Calculated properties

According to DFT-r2SCAN, a Zn atom (bonded to 4 O; to 5 O without the defect; 3.90 Å from the defect) at an O vacancy holding two H (charge +2; as one H on metal and a hydroxyl; the missing O was bonded to 2 Ga and 1 Zn; nearest metals Ga at 1.9 Å, Ga at 1.9 Å, Zn at 2.6 Å, In at 3.6 Å and Ga at 3.8 Å) in a-InGaZnO4 (low density, 5.24 g/cc) (remark: not checked against measurements; a learned potential made the glass; without the cell's charged background, about 0.2 eV higher per unit of positive charge; with the core hole its sign may differ) has a Zn 1s XPS binding energy shift (initial-state approximation) referenced to the mean of all Zn sites in the defect-free film of -0.05 eV and a ΔEB(Zn 1s, initial state) with respect to the same site in the defect-free cell of 0.15 eV.
At the DFT-r2SCAN level, a Zn atom (bonded to 5 O; 3.33 Å from the defect) at interstitial H (charge -1; as a hydroxyl; nearest metals Zn at 2.3 Å, Zn at 2.4 Å, Zn at 2.5 Å, Zn at 2.7 Å and Zn at 2.9 Å) in In-Zn-O in the amorphous phase (In:Zn at. ratio 1:3) (remark: not checked against measurements; a learned potential made the glass; it may ionize in a larger cell; metals trap two of the electrons, and in HSE06 such forms are almost never as stable as charge +1; includes a lasting rearrangement of the glass; without the cell's charged background, about 0.2 eV higher per unit of positive charge; with the core hole its sign may differ) shows a Zn 1s XPS binding energy shift (initial-state approximation) referenced to the mean of all Zn sites in the defect-free film of -0.21 eV and a ΔEB(Zn 1s, initial state) with respect to the same site in the defect-free cell of 0.24 eV.
At the DFT-r2SCAN level, a Zn atom (bonded to 4 O; 2.73 Å from the defect) at an O vacancy (charge +2; the missing O was bonded to 1 Ga and 3 Zn; nearest metals Ga at 1.8 Å, Zn at 2.0 Å, Zn at 2.2 Å, Zn at 2.7 Å and In at 3.6 Å) in amorphous In-Ga-Zn oxide (In:Ga:Zn = 2:1:2) (remark: not checked against measurements; a learned potential made the glass; without the cell's charged background, about 0.2 eV higher per unit of positive charge; with the core hole its sign may differ) shows a Zn 1s XPS binding energy shift (initial-state approximation) referenced to the mean of all Zn sites in the defect-free film of 0.34 eV and a ΔEB(Zn 1s, initial state) with respect to the same site in the defect-free cell of 0.26 eV.
At the DFT-r2SCAN level, a Zn atom (bonded to 4 O; 3.66 Å from the defect) at an O vacancy holding two H (charge +2; as one H on metal and a hydroxyl; the missing O was bonded to 1 In, 1 Ga and 2 Zn; nearest metals In at 1.8 Å, Zn at 2.0 Å, Zn at 2.2 Å, Ga at 2.4 Å and Zn at 3.6 Å) in amorphous oxide with a metal composition of In:Ga:Zn = 2:1:1 (remark: not checked against measurements; a learned potential made the glass; without the cell's charged background, about 0.2 eV higher per unit of positive charge; with the core hole its sign may differ) shows a Zn 1s XPS binding energy shift (initial-state approximation) referenced to the mean of all Zn sites in the defect-free film of -0.25 eV and a ΔEB(Zn 1s, initial state) with respect to the same site in the defect-free cell of 0.21 eV.
At the DFT-r2SCAN level, a Zn atom (bonded to 4 O; 3.95 Å from the defect) at an O vacancy holding one H (charge -1; as H on metal; the missing O was bonded to 2 Ga and 1 Zn; nearest metals Ga at 1.8 Å, Zn at 1.9 Å, Ga at 2.7 Å, Ga at 3.1 Å and Ga at 3.4 Å) in amorphous oxide with a metal composition of In:Ga:Zn = 1:1:4 (remark: not checked against measurements; a learned potential made the glass; it may ionize in a larger cell; metals trap two of the electrons, and in HSE06 such forms are almost never as stable as charge +1; without the cell's charged background, about 0.2 eV higher per unit of positive charge; with the core hole its sign may differ) shows a Zn 1s XPS binding energy shift (initial-state approximation) referenced to the mean of all Zn sites in the defect-free film of -0.07 eV and a ΔEB(Zn 1s, initial state) with respect to the same site in the defect-free cell of 0.13 eV.
At the DFT-r2SCAN level, a Zn atom (bonded to 5 O; 2.90 Å from the defect) at an O vacancy holding one H (charge +1; as H on metal; the missing O was bonded to 1 In and 3 Ga; nearest metals Ga at 1.6 Å, Ga at 2.3 Å, In at 2.4 Å, Ga at 2.5 Å and Ga at 3.1 Å) in amorphous oxide with a metal composition of In:Ga:Zn = 1:3:2 (remark: not checked against measurements; a learned potential made the glass; without the cell's charged background, about 0.2 eV higher per unit of positive charge; with the core hole its sign may differ) shows a Zn 1s XPS binding energy shift (initial-state approximation) referenced to the mean of all Zn sites in the defect-free film of 0.08 eV and a ΔEB(Zn 1s, initial state) with respect to the same site in the defect-free cell of -0.07 eV.
According to DFT-r2SCAN, a Zn atom (bonded to 5 O; 2.44 Å from the defect) at an O vacancy holding one H (charge +1; as H on metal; the missing O was bonded to 2 In, 1 Ga and 1 Zn; nearest metals In at 2.1 Å, Ga at 2.1 Å, In at 2.2 Å, Zn at 2.4 Å and Zn at 3.4 Å) in amorphous In-Ga-Zn oxide (In:Ga:Zn = 4:1:1) (remark: not checked against measurements; a learned potential made the glass; without the cell's charged background, about 0.2 eV higher per unit of positive charge; with the core hole its sign may differ) has a Zn 1s XPS binding energy shift (initial-state approximation) referenced to the mean of all Zn sites in the defect-free film of 0.31 eV and a ΔEB(Zn 1s, initial state) with respect to the same site in the defect-free cell of 0.43 eV.
According to DFT-r2SCAN, a Zn atom (bonded to 4 O; 3.68 Å from the defect) at interstitial H (charge -1; as H on metal; nearest metals Zn at 1.6 Å, Zn at 1.7 Å, Zn at 2.7 Å, Zn at 3.0 Å and Zn at 3.0 Å) in amorphous oxide with a metal composition of In:Ga:Zn = 1:3:6 (remark: not checked against measurements; a learned potential made the glass; usually not the lowest form at this charge; without the cell's charged background, about 0.2 eV higher per unit of positive charge; with the core hole its sign may differ) has a Zn 1s XPS binding energy shift (initial-state approximation) referenced to the mean of all Zn sites in the defect-free film of 0.08 eV and a ΔEB(Zn 1s, initial state) with respect to the same site in the defect-free cell of -0.39 eV.
At the DFT-r2SCAN level, a Zn atom (bonded to 3 O; to 4 O without the defect; 1.70 Å from the defect) at an O vacancy (charge 0; the missing O was bonded to 1 Ga and 2 Zn; nearest metals Ga at 1.6 Å, Zn at 1.7 Å, Zn at 1.8 Å, In at 3.0 Å and Ga at 3.4 Å) in amorphous oxide with a metal composition of In:Ga:Zn = 5:1:3 (remark: not checked against measurements; a learned potential made the glass; with the core hole its sign may differ) shows a Zn 1s XPS binding energy shift (initial-state approximation) referenced to the mean of all Zn sites in the defect-free film of 0.82 eV and a ΔEB(Zn 1s, initial state) with respect to the same site in the defect-free cell of 0.96 eV.
At the DFT-r2SCAN level, a Zn atom (neighbours O at 1.93, 1.99, 2.02 and 2.05 Å; nearest metal Zn at 2.96 Å; 2.33 Å from the defect) at interstitial H (charge +1; as a hydroxyl; nearest metals Zn at 2.3 Å, Zn at 2.4 Å, Zn at 2.5 Å, Zn at 2.7 Å and Zn at 2.7 Å) in Ga-Zn-O in the amorphous phase (Ga:Zn at. ratio 1:5) (remark: not checked against measurements; a learned potential made the glass; includes a lasting rearrangement of the glass; without the cell's charged background, about 0.2 eV higher per unit of positive charge; with the core hole its sign may differ) shows a Zn 1s XPS binding energy shift (initial-state approximation) referenced to the mean of all Zn sites in the defect-free film of 0.36 eV and a ΔEB(Zn 1s, initial state) with respect to the same site in the defect-free cell of 0.37 eV.
According to DFT-r2SCAN, a Zn atom (bonded to 4 O; 3.63 Å from the defect) at an O vacancy (charge +2; the missing O was bonded to 2 In and 2 Zn; nearest metals Zn at 2.3 Å, In at 2.5 Å, In at 2.7 Å, Zn at 3.1 Å and Zn at 3.2 Å) in In-Zn-O in the amorphous phase (In:Zn at. ratio 1:1) (remark: not checked against measurements; a learned potential made the glass; without the cell's charged background, about 0.2 eV higher per unit of positive charge; with the core hole its sign may differ) has a Zn 1s XPS binding energy shift (initial-state approximation) referenced to the mean of all Zn sites in the defect-free film of 0.31 eV and a ΔEB(Zn 1s, initial state) with respect to the same site in the defect-free cell of 0.00 eV.
According to DFT-r2SCAN, a Zn atom (bonded to 4 O; 3.15 Å from the defect) at an O vacancy holding one H (charge +1; as H on metal; the missing O was bonded to 4 In and 1 Zn; nearest metals Zn at 1.9 Å, In at 2.4 Å, In at 2.6 Å, In at 2.8 Å and In at 2.8 Å) in In-Zn-O in the amorphous phase (In:Zn at. ratio 5:1) (remark: not checked against measurements; a learned potential made the glass; without the cell's charged background, about 0.2 eV higher per unit of positive charge; with the core hole its sign may differ) has a Zn 1s XPS binding energy shift (initial-state approximation) referenced to the mean of all Zn sites in the defect-free film of 0.27 eV and a ΔEB(Zn 1s, initial state) with respect to the same site in the defect-free cell of 0.09 eV.
According to DFT-r2SCAN, a Zn atom (bonded to 5 O; to 4 O without the defect; 3.78 Å from the defect) at interstitial H (charge -1; as a hydroxyl; nearest metals Ga at 2.4 Å, Zn at 2.5 Å, Zn at 2.5 Å, Ga at 2.8 Å and In at 3.0 Å) in amorphous oxide with a metal composition of In:Ga:Zn = 1:4:1 (remark: not checked against measurements; a learned potential made the glass; it may ionize in a larger cell; metals trap two of the electrons, and in HSE06 such forms are almost never as stable as charge +1; without the cell's charged background, about 0.2 eV higher per unit of positive charge; with the core hole its sign may differ) has a Zn 1s XPS binding energy shift (initial-state approximation) referenced to the mean of all Zn sites in the defect-free film of 0.08 eV and a ΔEB(Zn 1s, initial state) with respect to the same site in the defect-free cell of 0.14 eV.
At the DFT-r2SCAN level, a Zn atom (with a share of the trapped electrons; neighbours O at 1.93, 2.00 and 2.07 Å; nearest metal In at 2.54 Å; 1.54 Å from the defect) at an O vacancy (charge 0; the missing O was bonded to 1 In and 3 Zn; nearest metals In at 1.5 Å, Zn at 1.5 Å, Zn at 2.4 Å, Zn at 2.9 Å and In at 3.5 Å) in amorphous oxide with a metal composition of In:Ga:Zn = 5:1:6 (remark: not checked against measurements; a learned potential made the glass; it may ionize in a larger cell; with the core hole its sign may differ) shows a Zn 1s XPS binding energy shift (initial-state approximation) referenced to the mean of all Zn sites in the defect-free film of 0.52 eV and a ΔEB(Zn 1s, initial state) with respect to the same site in the defect-free cell of 0.86 eV.
According to DFT-r2SCAN, a Zn atom (bonded to 4 O; 3.90 Å from the defect) at interstitial H (charge -1; as H on metal; nearest metals Zn at 1.7 Å, Zn at 1.7 Å, In at 2.7 Å, In at 3.0 Å and Zn at 3.0 Å) in In-Zn-O in the amorphous phase (In:Zn at. ratio 1:5) (remark: not checked against measurements; a learned potential made the glass; usually not the lowest form at this charge; without the cell's charged background, about 0.2 eV higher per unit of positive charge; with the core hole its sign may differ) has a Zn 1s XPS binding energy shift (initial-state approximation) referenced to the mean of all Zn sites in the defect-free film of 0.11 eV and a ΔEB(Zn 1s, initial state) with respect to the same site in the defect-free cell of 0.07 eV.
According to DFT-r2SCAN, a Zn atom (bonded to 4 O and 1 H; to 5 O without the defect; 1.98 Å from the defect) at an O vacancy holding one H (charge -1; as H on metal; the missing O was bonded to 1 In and 2 Zn; nearest metals Zn at 1.8 Å, Zn at 2.0 Å, In at 2.2 Å, In at 3.2 Å and Zn at 3.3 Å) in amorphous In-Zn oxide (In:Zn = 1:2) (remark: not checked against measurements; a learned potential made the glass; it may ionize in a larger cell; metals trap two of the electrons, and in HSE06 such forms are almost never as stable as charge +1; without the cell's charged background, about 0.2 eV higher per unit of positive charge; with the core hole its sign may differ) has a Zn 1s XPS binding energy shift (initial-state approximation) referenced to the mean of all Zn sites in the defect-free film of 0.57 eV and a ΔEB(Zn 1s, initial state) with respect to the same site in the defect-free cell of 0.91 eV.
According to DFT-r2SCAN, a Zn atom (bonded to 4 O; to 5 O without the defect; 2.50 Å from the defect) at interstitial H (charge +1; as a hydroxyl; nearest metals Ga at 2.4 Å, Zn at 2.5 Å, In at 2.5 Å, Zn at 2.7 Å and In at 2.7 Å) in amorphous oxide with a metal composition of In:Ga:Zn = 4:2:3 (remark: not checked against measurements; a learned potential made the glass; without the cell's charged background, about 0.2 eV higher per unit of positive charge; with the core hole its sign may differ) has a Zn 1s XPS binding energy shift (initial-state approximation) referenced to the mean of all Zn sites in the defect-free film of 0.04 eV and a ΔEB(Zn 1s, initial state) with respect to the same site in the defect-free cell of 0.26 eV.